hexagonal Ba₃Ga₂Al₄ [P-6m2, No. 187] was studied in r2SCAN, where its PDOS(EF) of barium 5d orbitals per eV per atom of Ba equals 0.42, its PDOS(EF) of gallium 4s orbitals per eV per atom of Ga equals 0.005, its PDOS(EF) of gallium 4p orbitals per eV per atom of Ga equals 0.50 and its PDOS(EF) of aluminum 3p orbitals per eV per atom of Al equals 0.43.
Within r2SCAN, orthorhombic TiCoAl₂ [Cmcm, No. 63] is found to have a PDOS(EF) of titanium 3d orbitals per eV per atom of Ti of 0.91, a PDOS(EF) of cobalt 3d orbitals per eV per atom of Co of 0.68 and a PDOS(EF) of aluminum 3p orbitals per eV per atom of Al of 0.19.
Within r2SCAN, Sn3P4 [C2/m] is found to have a PDOS(EF) of tin 5s orbitals per eV per atom of Sn of 0.12, a PDOS(EF) of tin 5p orbitals per eV per atom of Sn of 0.16 and a PDOS(EF) of phosphorus 3p orbitals per eV per atom of P of 0.21.
Within r2SCAN, tetragonal Y₄MgRu₃ [P4/mmm, No. 123] is found to have a PDOS(EF) of yttrium 4d orbitals per eV per atom of Y of 0.46 and a PDOS(EF) of ruthenium 4d orbitals per eV per atom of Ru of 0.38.